rhombohedral CeKO2 (space group R-3m, #166) was studied in r²SCAN+U, where its formation energy equals -3.0 eV per atom.
Within r2SCAN meta-GGA, monoclinic Pd2SrP3 (space group P21/c, #14) is found to have a formation energy of -0.8 eV per atom.
Within r2SCAN meta-GGA, La2Cu7Ga3 (space group P2/m) is found to have a formation energy of -0.3 eV per atom.
Within r2SCAN meta-GGA, Sc6MgIn5 (space group Immm) is found to have a formation energy of -0.5 eV per atom.
Mg2PdAu5 (space group Pbam) was studied in r2SCAN meta-GGA, where its formation energy equals -0.5 eV per atom.
Within r2SCAN meta-GGA, orthorhombic Ga7Cu5Mg (space group Imm2, #44) is found to have a formation energy of -0.1 eV per atom.
orthorhombic MoNbZr (space group Imma, #74) was studied in r2SCAN meta-GGA, where its formation energy equals -0.1 eV per atom.
tetragonal AuPd14Cr (space group P4/mmm, #123) was studied in r2SCAN meta-GGA, where its formation energy equals -0.1 eV per atom.
Ni3Ir13 (space group Amm2) was studied in r2SCAN meta-GGA, where its formation energy equals 0.1 eV per atom.
Within r2SCAN meta-GGA, tetragonal AuNi2Ta2 (space group P4/mbm, #127) is found to have a formation energy of -0.2 eV per atom.
Within r2SCAN meta-GGA, Ba3In8Ge3 (space group Immm) is found to have a formation energy of -0.4 eV per atom.
Within r2SCAN meta-GGA, monoclinic Ru2Cs2OF10 (space group P2/c, #13) is found to have a formation energy of -2.3 eV per atom.
Within r²SCAN+rVV10, CsMgP (space group P4/nmm) is found to have a formation energy of -0.8 eV per atom.
orthorhombic IrVSi (space group Pnma, #62) was studied in r2SCAN meta-GGA, where its formation energy equals -0.8 eV per atom.
Within r2SCAN meta-GGA, cubic PtFe4V (space group F-43m, #216) is found to have a formation energy of -0.2 eV per atom.
Within r2SCAN meta-GGA, tetragonal In4ZrMg2 (space group I4/mmm, #139) is found to have a formation energy of -0.3 eV per atom.
Ag3AlS3 (space group P21/c) was studied in r2SCAN meta-GGA, where its formation energy equals -0.5 eV per atom.
Within r²SCAN+U, monoclinic TaU3Rb2O12 (space group C2/m, #12) is found to have a formation energy of -3.1 eV per atom.
Within r2SCAN meta-GGA, monoclinic WSrON2 (space group P21/c, #14) is found to have a formation energy of -1.6 eV per atom.
orthorhombic Sn2Ba5As6 (space group Pbam, #55) was studied in r²SCAN+rVV10, where its formation energy equals -1.1 eV per atom.
rhombohedral NpTh3Sr3N8 (space group R-3m, #166) was studied in r2SCAN meta-GGA, where its formation energy equals -1.5 eV per atom.
rhombohedral Ru4Zr3Sb (space group R-3m, #166) was studied in r2SCAN meta-GGA, where its formation energy equals -0.6 eV per atom.
AlAm3S6 (space group Cmc21) was studied in r2SCAN meta-GGA, where its formation energy equals -1.8 eV per atom.
CdSnGeBr6 (space group P-31c) was studied in r²SCAN+rVV10, where its formation energy equals -0.8 eV per atom.
Within r2SCAN meta-GGA, tetragonal PdBaN (space group P42/mmc, #131) is found to have a formation energy of -0.5 eV per atom.
K2CePuS4 (space group P2/m) was studied in r²SCAN+rVV10, where its formation energy equals -2.1 eV per atom.
Within r2SCAN meta-GGA, orthorhombic AgHf2C (space group Cmcm, #63) is found to have a formation energy of -0.6 eV per atom.
monoclinic CoNiSe4 (space group P2/m, #10) was studied in r²SCAN+rVV10, where its formation energy equals -0.3 eV per atom.
Within r2SCAN meta-GGA, monoclinic Ga2Pd4La3 (space group C2/m, #12) is found to have a formation energy of -0.9 eV per atom.
Within r2SCAN meta-GGA, cubic CoPuSb (space group F-43m, #216) is found to have a formation energy of -0.6 eV per atom.
Within r²SCAN+rVV10, rhombohedral La8As4P3S (space group R-3m, #166) is found to have a formation energy of -1.9 eV per atom.
Within r2SCAN meta-GGA, tetragonal VNa2CsO4 (space group I-42m, #121) is found to have a formation energy of -2.3 eV per atom.